Calculated properties

tetragonal HfTaO$_{4}$ (space group P4/mmm, No. 123) | PBEsol | lowest optical phonon frequency at Γ (imaginary shown as negative) -103.8 1/cm